WC [P-6m2], cleavage on the (0001) plane, WC-type structure, cut between atomic planes 1.42 Å apart, with C outermost on one side and W on the other
functional: DFT-r2SCAN
density of broken bonds: 40.9 per nm²
longitudinal elastic stiffness along the plane's normal: 999 GPa

MoSi2 [I4/mmm], cleavage on the (101) plane, C11b structure, cut between atomic planes 0.98 Å apart, with Si outermost on both sides
functional: DFT-r2SCAN
density of broken bonds: 51.8 per nm²
longitudinal elastic stiffness along the plane's normal: 449 GPa

ZnS (zinc sulphide) [F-43m, cubic], brittle cleavage parallel to the (111) crystallographic plane, interlayer spacing 2.34 Å at the cut, Zn termination on one face and S on the other
functional: DFT-r2SCAN
density of broken bonds: 7.9 per nm²
longitudinal elastic stiffness along the plane's normal: 147 GPa

PbTe [Fm-3m], cleavage on the (100) plane, cut between atomic planes 3.27 Å apart, with Pb and Te outermost on both sides
functional: DFT-r2SCAN
density of broken bonds: 9.4 per nm²
longitudinal elastic stiffness along the plane's normal: 114 GPa

HfSi<sub>2</sub> (hafnium disilicide) [Cmcm, orthorhombic], brittle cleavage parallel to the (001) crystallographic plane, C49 structure, axes c < a < b, cut between atomic planes 1.82 Å apart, with Hf and Si outermost on both sides
functional: DFT-r2SCAN
density of broken bonds: 33.7 per nm²
longitudinal elastic stiffness along the plane's normal: 304 GPa

Mo (molybdenum) [Im-3m, cubic], brittle cleavage parallel to the (110) crystallographic plane, cut across the 2.23 Å interlayer gap
functional: DFT-r2SCAN
density of broken bonds: 57.0 per nm²
longitudinal elastic stiffness along the plane's normal: 427 GPa

Rh [Fm-3m], cleavage on the (110) plane, cut between atomic planes 1.34 Å apart
functional: DFT-r2SCAN
density of broken bonds: 58.8 per nm²
longitudinal elastic stiffness along the plane's normal: 521 GPa

Be [P63/mmc], cleavage on the (0001) plane, cut between atomic planes 1.78 Å apart
functional: DFT-r2SCAN
density of broken bonds: 67.6 per nm²
longitudinal elastic stiffness along the plane's normal: 400 GPa